formula & space group & theory & remark & result \\
\hline
Ni₃Co₈Rh₅ & P3m1, trigonal & HISS & doubtful: the cell isn't fully relaxed & density of states N(E) averaged over approximately EF ± 0.4 eV 0.309 states/eV per atom; electron spin polarization in an energy window around EF -18.27 %; largest local magnetic moment (spin contribution) 2.345 μB \\
Zn4Ga6Al5In & C2/m & MACE-MPA-0 (machine-learned potential) & - & K0 60 GPa \\